Formula, Symmetry, System, Theory, Remark, Result
oxygen vacancy in amorphous In–Ga–Zn–O (In:Ga:Zn = 2:3:1), -, "sample #8 (174 atoms), Fermi level at the CBM, relative to ½O2", DD-PBE0, a learned potential made the glass; not checked against measurements; corrected for the glass's own relaxation, lowest formation energy plus long-range migration barrier (charge +2) 4.18 eV
gaseous SiMe(OMe)3, -, name: trimethoxy(methyl)silane, ωB97X-D3(BJ), -, largest O-Si-O angle 111 degrees
diamond cubic Si, Fd-3m, "interstitial vanadium (V, which isn't a vacancy), charge +1, spin 2, about D2d symmetry, nucleus: Si with 4 Si at 2.33 to 2.41 Å and 1 V at 2.48 Å, 2.48 Å from the atom with the most spin, mean of 4 alike", r²SCAN on HSE06 geometries, the ground state is unsure, net spin on the atom (in its Voronoi cell) 0.093 electrons
pristine (0001) facet of Ru, -, "ordered monolayer of the amine C4H11N (R-NH2 → RNH2*, R = butyl), molecular coverage 5.29 nm⁻², 1 per periodic cell", BEEF-vdW on rev-vdW-DF2 geometries, this kind of calculation missed its lab check; such changes were mostly too negative, change in work function on coating -3.09 eV
"monoclinic (P21/c) ZrO2 with La on 6.25% of the cation sites, Al on 6.25% of the cation sites and compensating vacancies on 3.12% of the O sites", -, "stress-free, one quasi-random Zr28La2Al2O62 cell", r²SCAN+rVV10, not checked against measurements, mean optical permittivity 4.76
N vacancy near the interface of a SiO2 layer on top of Si3N4, -, "1.8 Å deep in the a-Si3N4 layer measured from interface 1, bonded to 3 Si", HSE06 hybrid DFT, one site in one model; the defect moves or rebonds away from this site; this method missed its lab check, effective correlation energy U (charge 0) -0.13 eV
monoclinic HfO2, "P21/c, no. 14", "Co in an interstitial position, net magnetization 2 μB (q = +3), 1 μB (q = +2)", HSE06 hybrid DFT, such values missed their lab check, emission width at 0 K (electron capture at charge +3) 0.51 eV
an isolated pair of neutral Li and Ta atoms, -, "lowest electronic state found, the interaction energy over the bare nuclei's repulsion", scalar-relativistic r²SCAN, "not checked against measurements; lacks spin-orbit coupling, which matters here", screening function (2.2 Å apart) -0.000540
beta-Ga2O3, -, "Ga-site Rh, 4i Wyckoff site, 6 O neighbours, mean distance 2.00 Å", HSE06 hybrid DFT, -, zero phonon line (electron capture at charge +1) 2.69 eV; relaxation energy (electron capture at charge +1) 0.80 eV; mean phonon energy (electron capture at charge +1) 83 meV; lower bound on the Huang Rhys factor (electron capture at charge +1) 9.7; classical barrier to nonradiative capture (electron capture at charge +1) 1.11 eV; emission peak if radiative (electron capture at charge +1) 1.89 eV
gas-phase dissociative electron attachment e⁻ + GaMe2(OMe) → GaMe2 + OCH3⁻, -, -, ωB97M-V//ωB97X-D3(BJ), not checked against measurements, thermochemical threshold energy at 0 K 2.56 eV
cubic Rh, "Fm-3m, no. 225", "freestanding 1.14-nm-thick (100)-oriented thin film, 6 atomic layers thick, top surface covered by an ordered nitrogen overlayer at 6.9 atoms nm⁻²", PBEsol on rescaled r²SCAN geometries, -, density of states at the Fermi level (per atom of the conductor) 1.63 states/(eV atom)
an isolated pair of neutral N and Ag atoms, -, lowest electronic state found, scalar-relativistic r²SCAN, -, energy of the next electron configuration found above the lowest (0.15 Å apart) 0.63 eV; energy of the next electron configuration found above the lowest (0.25 Å apart) 0.58 eV; energy of the next electron configuration found above the lowest (0.3 Å apart) 0.08 eV; energy of the next electron configuration found above the lowest (0.35 Å apart) 0.55 eV; energy of the next electron configuration found above the lowest (0.4 Å apart) 0.76 eV; energy of the next electron configuration found above the lowest (0.45 Å apart) 0.48 eV
gaseous GaH2(SiMe3), -, name: dihydrido(trimethylsilyl)gallium, ωB97X-D3(BJ), -, Hirshfeld charge on the Ga atom 0.30 e; Hirshfeld charge on each lone H on the central Ga -0.14 e; Hirshfeld charge on the trimethylsilyl ligand -0.01 e
gas-phase reaction Ti(NEt2)(OMe)3 → TiH(OMe)3 + EtN=CHMe, -, -, ωB97M-V//PBE0-D3(BJ), not checked against measurements, activation enthalpy at 298 K (one step) 167.7 kJ/mol; Gibbs energy of activation at 298 K and 1 bar (one step) 176 kJ/mol; Gibbs energy of activation at 500 K and 1 bar (one step) 178 kJ/mol; Gibbs energy of activation at 700 K and 1 bar (one step) 180 kJ/mol
"bare TiN(100) vs. a-SiO2, σ(OH) = 4.1 nm⁻²", -, "initial uptake of tetrakis(ethylmethylamido)hafnium with no inhibitor, precursor pressure of 10 Pa", transition-state theory on r²SCAN+rVV10 (no better than guessing on published processes), "this method missed its lab check on sticking probabilities; first steps on ideal surfaces, not a film's selectivity; one patch of a glass that a learned potential made; the slab has a lower form; this approach missed its lab check on selectivity; uptake on SiO2 may be too high; uptake on TiN(100) may be too high", log10 of the uptake rate on TiN(100) over that on SiO2 (150 °C) 0.0; log10 of the uptake rate on TiN(100) over that on SiO2 (250 °C) 0.0; log10 of the uptake rate on TiN(100) over that on SiO2 (350 °C) 0.0
amorphous Si3N4 with surface densities of 4.3 NH2 and 4.3 NH per nm², -, "reaction RuO4 → RuO4* (in which the surface's Si-N bond parts) at a full inhibitor layer of 2,2,6,6-tetramethyl-3,5-heptanedione (enol) (bound by Hthd + NH2* → C11H19O2* + NH3; 1.7 per nm²), supercell area of 1.16 nm²", rev-vdW-DF2//r²SCAN+rVV10, "not checked against measurements; a structure isn't fully relaxed; from a constrained structure, not a true saddle; its edge-sharing tetrahedra may be unusually reactive; its electronic state is in doubt; one patch of a glass that a learned potential made; other bonds change too; the slab has a lower form", "transition-state energy (relative to the separated reactants) 3.33 eV; activation barrier (from the adsorbed state) 3.83 eV; shift of the transition-state energy by the inhibitor (inhibited less uninhibited surface, each at its best site) 3.01 eV"